At the r²SCAN level, Pd7Cr3 (space group C2/m, no. 12) (remark: not the ground state) shows a net magnetization of 1.07 μB/atom.

At the DFT-LDA level, the (100) surface plane of IrRb4O4 (space group I4/m, no. 87) (d_slab = 16.3 Å) (remark: not the ground state) shows a net magnetization of 0.33 μB/atom.

At the BEEF-vdW level, Ni8Pd2CoMn (space group P-1, no. 2) shows a net magnetization of 0.89 μB/atom.

According to GGA-PBEsol, Pt4Ni2Fe3 (space group Imm2, no. 44) has a net magnetization of 1.26 μB/atom.

According to PBEsol+SOC, the (101) surface plane of Al3Fe2Mn (space group P4/mmm, no. 123) (d_slab = 5.4 Å) has a net magnetization of 0.79 μB/atom.

According to vdW-DF, PtCoO3 (space group Cmmm, no. 65) has a net magnetization of 0.38 μB/atom.

At the r2SCAN+SOC level, the (110) surface plane of Pd4Fe (space group I4/m, no. 87) (d_slab = 4.3 Å) shows a net magnetization of 0.95 μB/atom.

At the GGA-PBEsol level, the (110) surface plane of NaCl-type neptunium monotelluride (d_slab = 6.5 Å) (remark: doubtful) shows a net magnetization of 2.34 μB/atom.

According to HSE06+D3(BJ), VSe2 (vanadium diselenide) (space group P63/mmc, no. 194) has a net magnetization of 0.35 μB/atom.

At the GGA-PBEsol level, NiSeO3 (nickel selenite) (space group Pnma, no. 62) (remark: not the ground state) shows a net magnetization of 0.40 μB/atom.

At the r²SCAN level, the (010) surface of Na2Li2NpO5 (space group Cm) (4.5 Å film) shows a net magnetization of 0.10 μB/atom.

At the r²SCAN level, Ni2CoRhRu (space group Cm, no. 8) shows a net magnetization of 1.04 μB/atom.